First-principles data

With HSE03, we obtain for Al3SbP2 (Cc) (remark: doubtful: it includes the strain energy of another functional's geometry) a ΔE_mix vs. F-43m AlP and F-43m AlSb of 40.89 meV per atom.